Calculated properties

| formula | space group | case | functional | remark | result |
|---|---|---|---|---|---|
| Cl3F | Cmc21, orthorhombic | - | HSE06+D3 | - | theoretical band gap 4.4 eV |
| Na2MoBr6 | R-3, rhombohedral | -3% uniaxial strain parallel to [11-20] | r2SCAN+rVV10 | - | density of states within about 0.2 eV of the Fermi level 0.356 states/eV per atom; spin polarisation near the Fermi level 100 %; largest spin moment on one atom 1.674 μB; energy relative to the unstrained cell 2.090 meV/atom; uniaxial stress, positive in tension -0.750 GPa |
| CaGa2Se2Te2 | C2, monoclinic | - | PET-OMAD-S (machine-learned potential) | without LO-TO splitting | highest zone-center phonon 247 cm-1 |
| Rb3InH6 | Fm-3m, cubic | - | DFT-r2SCAN | - | hole mass (harmonic mean over directions) 2.006 m_e |
| Ba2AuCu | R3m | +2.4% uniaxial strain along [1-100], other dimensions held | DFT-r2SCAN | - | lowest optical phonon at the zone centre (negative if imaginary) 43.99 cm⁻¹ |
| PtAg | Pm-3m, cubic | - | PET-OMat-S (machine-learned potential) | without LO-TO splitting | highest zone-center phonon 165 cm-1 |
| Ca4H7F | P-43m | - | DFT-PBEsol | - | electron effective mass 0.55 m_e |
| Zr3B4 | Immm, orthorhombic | using the Ti3B4 cell parameters | DFT-r2SCAN | - | resistivity at 300 K 11 μΩ cm |
| Cu2Al3 | P-3m1, trigonal | +1% uniaxial strain parallel to [11-20] | DFT-PBEsol | without LO-TO splitting | highest zone-center phonon 356 cm-1 |
| TaAg2In | F-43m, cubic | - | PET-OMAD-S (machine-learned potential) | without LO-TO splitting | highest zone-center phonon 157 cm-1 |
| ordered Hg0.5Zn0.5S | Pmc21, orthorhombic | - | PET-OMat-S (machine-learned potential) | - | shear modulus (Hill average) 21.98 GPa; Young's modulus (Hill average) 58.53 GPa; Poisson's ratio (Hill average) 0.332; longitudinal speed of sound in a polycrystal 3.855 km/s; transverse speed of sound in a polycrystal 1.935 km/s; elastic Debye temperature 226.1 K |
| ordered CsZnAs0.5P0.5 | C2/m, monoclinic | - | optB88-vdW | - | hole mass (harmonic mean over directions) 0.107 m_e |
| ScAgSi | P-6m2, hexagonal | - | DFT-r2SCAN | - | volume 17 Å³/atom |
| Ga2AlBSb4 | R3m, rhombohedral | - | r2SCAN+D3(BJ) | - | density of states within about 0.2 eV of the Fermi level 0.031 states/eV per atom |
| Ag2InBSe4 | I-4, tetragonal | - | DFT-PBEsol | - | formation energy -0.2 eV/atom |
| Sn2HfSiO8 | Imm2, orthorhombic | - | PET-MAD-S 1.6 (machine-learned potential) | - | bulk modulus 223 GPa |